First-principles data

We ran PET-OMAD-S (machine-learned potential) on ZrAgInSn in Pmmm, no. 47 and found that its lowest Γ-point phonon frequency excluding acoustic modes (imaginary reported as negative) is 84.06 cm⁻¹.
We ran LDA on Rb3ReO4 in I-42m, no. 121 (at the lattice parameters of Cs3ReO4) and found that its lowest Γ-point phonon frequency excluding acoustic modes (imaginary reported as negative) is 49.04 cm⁻¹, its one-third of the trace of the high-frequency dielectric tensor is 3.197, its directionally averaged long-wavelength refractive index is 1.788 and its extraordinary minus ordinary refractive index is -0.037.
We ran HSE06 on BeCu2Cl4 in I-42m (at 4 GPa) and found that its lowest Γ-point phonon frequency excluding acoustic modes (imaginary reported as negative) is 59.60 cm⁻¹.
When LaNi2P2 in I4/mmm, no. 139 is calculated with BEEF-vdW, the lowest Γ-point phonon frequency excluding acoustic modes (imaginary reported as negative) is 96.79 cm⁻¹.
When K2RhO2F in P-3m1, no. 164 is calculated with PBEsol, the lowest Γ-point phonon frequency excluding acoustic modes (imaginary reported as negative) is 102.1 cm⁻¹.
When Pt7Ni in Fm-3m, no. 225 (+2% (001) biaxial strain, out-of-plane dimension fixed) is calculated with PBEsol, the lowest Γ-point phonon frequency excluding acoustic modes (imaginary reported as negative) is 75.18 cm⁻¹.
When IrRhIn2 in P4/mmm, no. 123 is calculated with SevenNet-0 (machine-learned potential), the lowest Γ-point phonon frequency excluding acoustic modes (imaginary reported as negative) is 75.06 cm⁻¹.
We ran HSE06 on YIn2GaN4 in Pm, no. 6 and found that its lowest Γ-point phonon frequency excluding acoustic modes (imaginary reported as negative) is 89.56 cm⁻¹.
We ran HSE12 on TiAsH in F-43m, no. 216 and found that its lowest Γ-point phonon frequency excluding acoustic modes (imaginary reported as negative) is -505.6 cm⁻¹.
We ran GAM on antiperovskite Ca3SnO in Pm-3m, no. 221 (-1.5% uniaxial deformation along [111]) (remark: doubtful) and found that its lowest Γ-point phonon frequency excluding acoustic modes (imaginary reported as negative) is 124.8 cm⁻¹.
We ran HSEsol on MgLaNi2P2 in P-3m1, no. 164 and found that its lowest Γ-point phonon frequency excluding acoustic modes (imaginary reported as negative) is 121.9 cm⁻¹.
When TaFe3Ni2 in Fmm2, no. 42 is calculated with r2SCAN, the lowest Γ-point phonon frequency excluding acoustic modes (imaginary reported as negative) is 121.2 cm⁻¹.